Calculations on MnFeCoNi (I-4m2) (12 GPa) with MACE-MPA-0 (machine-learned potential) yield a volume of 11 Å³/atom.
Calculations on CsNaOsO4 (I-4) (under uniaxial strain of -1% in the [001] direction) with PBEsol yield a volume of 23 Å³/atom.